DFT results

Crystal & Symmetry & System & Functional & Result & measured \\
\hline
Sc2SeTe2 & - & sheet & GGA-PBEsol & E$_{vac}$ − E$_{VBM}$ 5.14 eV & - \\
ordered Ba0.5Ca0.5TaO3 & #123 & at 3 GPa & GGA-PBE & lattice parameter along the a axis 5.744 angstrom; lattice parameter c 4.044 angstrom; D$_{calc}$ 7.907 g/cc; mean nearest-neighbour distance 2.191 angstrom; average distance from the Ta site to its 6 nearest neighbors 2.028 angstrom & - \\
Si$_5$TaW$_3$ & Cm & - & optB88-vdW & density of states N(E) averaged over approximately E$_F$ ± 0.2 eV 0.374 states/eV per atom & - \\
Mg$_2$SSe$_3$Zn$_2$ & Pm & - & r²SCAN & heat of formation -1.19 eV per atom & - \\
CaCdOTe & Cmcm & - & rev-vdW-DF2 & cell volume per atom 22.7 Å3/atom & - \\
Mo2S2SeTe & P3m1 & -0.5% biaxial strain in the (0001) plane & PBE0 & calculated lowest direct bandgap 2.349 eV & - \\
PtS$_2$Se$_2$Zr & - & sheet, +0.75% uniaxial strain in its plane, at right angles to a shortest lattice vector & revPBE & electron band mass 0.50 mₑ & - \\
CdCu$_3$O$_8$SiSn & R3m & - & r²SCAN & maximum atom-resolved spin moment 0.678 μ_B & - \\
vanadyl arsenate & P-1 & +1% biaxial strain in the (001) plane & r2SCANh & calculated lowest direct bandgap 2.451 eV & - \\
titanium orthosilicate & F-43m & - & GGA-PBE & lattice parameter along the a axis 7.946 angstrom; D$_{calc}$ 1.853 g/cc; mean nearest-neighbour distance 1.662 angstrom; shortest Si–neighbor distance in the first coordination shell 1.632 angstrom; maximum first-shell Si–neighbour separation r$_{max}$ 1.632 angstrom & - \\
Ag2NiPtO4 & Pc & - & PBE+U & heat of formation -0.49 eV per atom & - \\
Ga3AlP4 & Pmm2 & - & GGA-PBEsol & lattice parameter along the a axis 3.852 angstrom; unit cell dimension b 7.707 angstrom; lattice parameter c 5.440 angstrom; D$_{calc}$ 3.703 g/cc; mean nearest-neighbour distance 2.356 angstrom; shortest P–neighbor distance in the first coordination shell 2.354 angstrom & - \\
Nb3Co3Ge2Si & P-62m & -1% biaxial strain in the (10-10) plane & PET-OMat-S (machine-learned potential) & cell volume per atom 14.0 Å3/atom & - \\
Ba$_2$CaS$_6$W & I4/m & - & rSCAN & hole effective mass (harmonic mean over directions) 0.394 mₑ & - \\
B$_2$In$_2$W & Imm2 & on the lattice of WAl2B2 & GGA-PBEsol & mean nearest-neighbour distance 1.996 angstrom; average distance from the In site to its 7 nearest neighbors 2.461 angstrom & - \\
magnesium sulfide & F-43m & - & GGA-PBEsol & static dielectric constant κ 6.7 & MgS (rock salt, Fm-3m): static permittivity 11 \\
GeO$_8$SiSn$_2$ & Pmmm & -0.5% biaxial strain in the (001) plane & GGA-PBEsol & cell volume per atom 10.4 Å3/atom & - \\
ScInAl2O6 & P-3m1 & - & r²SCAN & electron band mass 0.47 mₑ & - \\
Pt$_2$SSe$_3$ & P2$_1$/m & -1.5% uniaxial strain along [001] & DFT-LDA & density of states N(E) averaged over approximately E$_F$ ± 0.4 eV 0.234 states/eV per atom & - \\
rutile germanium dioxide & P4$_2$/mnm & started as rutile & GGA-PBEsol & heat of formation -1.64 eV per atom & formation enthalpy -580.2 kJ/mol, or -2.0045 eV/atom (crII, 298.15 K) \\
hcp titanium & - & - & GGA-PBEsol & K$_0$ 119 GPa & bulk modulus 105.1 GPa (isothermal) \\
Fe$_2$Ni$_5$Pt & Pmmm & -1.2% biaxial strain in the (100) plane & EAM (force field) & energy difference ΔE with respect to the unstrained lattice 1.681 meV per atom; mean biaxial stress (tension positive) -2.053 GPa & - \\
Cd$_3$Se$_2$Te$_2$Zn & Pm & -1.5% biaxial strain in the (001) plane & GGA-PBEsol & electron band mass 0.06 mₑ & - \\
BeO & F-43m & - & GGA-PBE & mean clamped-ion dielectric constant 3.106 & BeO (P63mc): electronic permittivity 2.93 (infrared Lorentz oscillator parameter) \\
ScPb2TaO6 & Pmm2 & -1% biaxial strain in the (001) plane & GGA-PBEsol & lattice parameter along the a axis 3.991 angstrom; unit cell dimension b 5.711 angstrom; lattice parameter c 5.894 angstrom; D$_{calc}$ 9.101 g/cc; mean nearest-neighbour distance 2.077 angstrom; shortest Pb–neighbor distance in the first coordination shell 2.298 angstrom & - \\
Al$_3$N$_4$Y & R-3m & - & GGA-PBEsol & lowest zone-center optical phonon frequency (negative if imaginary) 115.4 cm^-1 & - \\
HfAl & P4/mmm & - & GGA-PBE & single-crystal elastic constant C13 81.12 GPa; single-crystal elastic constant C33 158.0 GPa; single-crystal elastic constant C44 95.98 GPa; Poisson's ratio ν$_H$ in the Hill approximation 0.264; longitudinal sound velocity v$_l$ (polycrystalline) 4.644 km s⁻¹; polycrystalline transverse sound velocity 2.631 km s⁻¹ & - \\
Al$_2$CMgSi & P3m1 & at 3 GPa & WC & density of states N(E) averaged over approximately E$_F$ ± 0.2 eV 0.167 states/eV per atom & - \\
Mo$_2$O$_9$W & P-3m1 & at 7.5 GPa & HSE & calculated lowest direct bandgap 1.347 eV & - \\
CNTiZr & P4/mmm & - & r²SCAN & lattice parameter along the a axis 3.206 angstrom; lattice parameter c 4.435 angstrom; D$_{calc}$ 6.016 g/cc; mean nearest-neighbour distance 2.218 angstrom; shortest N–neighbor distance in the first coordination shell 2.218 angstrom; maximum first-shell N–neighbour separation r$_{max}$ 2.267 angstrom & - \\
Na2PtH6 & Fm-3m & +1% biaxial strain in the (001) plane & GLLB-SC & calculated lowest direct bandgap 6.657 eV & - \\
Pb2NbTiO6 & R3m & - & SevenNet-l3i5 (machine-learned potential) & cell volume per atom 13.3 Å3/atom & - \\